Simulation summary

Compound & Space group & Functional & Result \\
\hline
BaBiNaO6Ti & F-43m & MACE-MPA-0 (machine-learned potential) & longitudinal wave speed c_L in a polycrystal 6.062 km/s; transverse sound velocity v_t of the polycrystalline aggregate 3.476 km/s; elastic-constant Debye temperature T_D 478.4 K \\
Ni3TlTe3 & P63/m & SevenNet-l3i5 (machine-learned potential) & volume 23.2 Å3/atom \\